SCAN run on S₆SeSn₄Te in R3m finished: harmonic mean of the directional hole effective masses = 0.803 mₑ
GGA-PBE run on AlGaIn₂O₆ in R3 (remark: doubtful) finished: harmonic mean of the directional hole effective masses = 1.991 mₑ
GLLB-SC run on SnPS3 in R-3, sheet, 1 layer finished: harmonic mean of the directional hole effective masses = 0.533 mₑ
GGA-PBEsol run on Ge₂N₈SiSn₃ in Pm (remark: doubtful) finished: harmonic mean of the directional hole effective masses = 1.851 mₑ
r2SCAN meta-GGA run on Ga3AsSbP in Cm finished: harmonic mean of the directional hole effective masses = 0.146 mₑ
GGA-PBE run on ferroelectric LiO₃Ta (remark: doubtful) finished: harmonic mean of the directional hole effective masses = 1.949 mₑ
r²SCAN+rVV10 run on InTe in P63/mmc finished: harmonic mean of the directional hole effective masses = 0.185 mₑ; vs lab value: InTe (tetragonal, I4/mcm): hole mass 0.26 m_e
PBE+D3(BJ) run on In₄SSeTe₂ in Pm finished: harmonic mean of the directional hole effective masses = 0.134 mₑ, Voigt–Reuss–Hill shear modulus = 12.96 GPa, E_Hill = 33.13 GPa, maximum phonon frequency at Γ (simulation cell) = 263.3 cm⁻¹, ΔE_mix vs. Pm In₄Se₃S and Pm In₄Te₃S = -0.860 meV per atom, VRH Poisson's ratio = 0.279
GGA-PBEsol run on AlGaIn₃N₈Y₃ in C222 (remark: doubtful) finished: harmonic mean of the directional hole effective masses = 0.637 mₑ
GGA-PBE run on Zr2SnGeO8 in I-42m finished: harmonic mean of the directional hole effective masses = 2.214 mₑ, Voigt–Reuss–Hill shear modulus = 60.65 GPa, E_Hill = 164.1 GPa, C11 = 353.1 GPa, C12 = 150.8 GPa, C13 = 107.0 GPa
r²SCAN+D3(BJ)-ATM run on LuO₃Y in C2/m finished: harmonic mean of the directional hole effective masses = 0.988 mₑ
GGA-PBE run on Ba₂HfO₁₂Sr₂Zr₃ in P-1 (remark: doubtful) finished: harmonic mean of the directional hole effective masses = 2.103 mₑ
PBE+D3(BJ) run on CdZn5S4TeSe in Cm (remark: doubtful) finished: harmonic mean of the directional hole effective masses = 0.320 mₑ
PBE+D3(BJ) run on S₂Se₄Sn₃ in P-1 finished: harmonic mean of the directional hole effective masses = 0.596 mₑ
GGA-PBEsol run on GeHfN₈Sn₄ in Pm (remark: doubtful) finished: harmonic mean of the directional hole effective masses = 1.477 mₑ
WC run on Ag₂O₂₄P₆TeTi₃ in R3 finished: harmonic mean of the directional hole effective masses = 3.508 mₑ